DFT results

Q: What does RPBE on r2SCAN geometries give for In on the Nb site in NbSi2 (niobium disilicide) [P6222] (remark: not checked against measurements)?
A: The defect formation energy of dissolved In, chemical potentials fixed by bulk In and bulk Nb is 4.66 eV.

Q: What does RPBE on r2SCAN geometries give for Ir on the Ti site in TiB2 (titanium diboride) [P6/mmm] (element-rich limits at μ_i = μ_i(pure element) or where a vacancy formation energy reaches zero, other compounds neglected) (remark: not checked against measurements; may not be converged with the cell's size)?
A: The dissolution energy of Ir from bulk Ir (Ti-rich) is 4.90 eV and the dissolution energy of Ir from bulk Ir (B-rich) is 1.80 eV.

Task: estimate the RPBE on r2SCAN geometries result for Al on the Si site in Mo3Si (trimolybdenum silicide) [Pm-3n] (element-rich limits at μ_i = μ_i(pure element) or where a vacancy formation energy reaches zero, other compounds neglected) (remark: not checked against measurements).
Answer: dissolution energy of Al from bulk Al (Mo-rich) -0.99 eV and dissolution energy of Al from bulk Al (Si-rich) 0.24 eV

Task: estimate the RPBE on r2SCAN geometries result for a Sb interstitial defect in Ti2AlN [P63/mmc] (remark: not checked against measurements; it pushes an atom of Al off its site).
Answer: solution energy of Sb relative to bulk Sb 2.28 eV

Q: What does RPBE on rescaled r2SCAN geometries give for Br trapped at a vacancy of Ti in TiSi [Pnma] (Br next to 4 Si and 4 Ti, host Si displaced off the lattice sites, including the vacancy's formation, Br taken from HBr with release of H2, removed Ti referred to the pure element) (remark: not checked against measurements)?
A: The solution energy E_sol excluding zero-point energy is 5.68 eV and the impurity solution energy after r2SCAN zero-point correction is 5.69 eV.

Task: estimate the RPBE on r2SCAN geometries result for Cr on the Si site in Pd2Si (dipalladium silicide) [P-62m] (most stable of the symmetry-inequivalent sites) (remark: not checked against measurements).
Answer: defect formation energy of dissolved Cr, chemical potentials fixed by bulk Cr and bulk Si 2.13 eV

Q: What does HSE06 on r2SCAN geometries give for interstitial Rh in amorphous La2Si2O7 (charge q = -1, E_F − E_VBM = E_g/2, mean of the per-cell minimum-energy sites) (remark: not checked against measurements; a learned potential made the glass)?
A: The solution energy referenced to the isolated Rh atom is -1.23 eV.

Task: estimate the PBEsol on r2SCAN geometries result for interstitial Ni in amorphous La2O3 (charge q = +3, E_F − E_VBM = E_g/2, mean of the per-cell minimum-energy sites) (remark: not checked against measurements; a learned potential made the glass; the glass settled further in some cells).
Answer: solution energy referenced to bulk Ni 2.38 eV and solution energy referenced to the isolated Ni atom -3.08 eV

Task: estimate the r²SCAN result for an extra Ru atom in amorphous Y2Si2O7 (charge +3, Fermi level at mid-gap, mean over cells' lowest sites) (remark: not checked against measurements; a learned potential made the glass).
Answer: solution energy referenced to the isolated Ru atom -2.33 eV

Task: estimate the PBEsol on r2SCAN geometries result for Ca on the Rh site in RhAl (rhodium aluminide) [Pm-3m] (remark: not checked against measurements; may not be converged with the cell's size).
Answer: defect formation energy of dissolved Ca, chemical potentials fixed by bulk Ca and bulk Rh 4.01 eV

Q: What does PBEsol on r2SCAN geometries give for an extra P atom in amorphous Ru50Zr50 (relaxed from the largest voids, mean over sites) (remark: not checked against measurements; a learned potential made the glass)?
A: The solution energy referenced to bulk P is -2.05 eV and the solution energy at the transition state of the lowest-barrier hop (bulk P reference) is -1.30 eV.

Q: What does PBEsol on r2SCAN geometries give for interstitial V in Ni2Si [Pnma] (remark: not checked against measurements; it pushes an atom of Ni off its site)?
A: The solution energy of V relative to bulk V is 3.57 eV.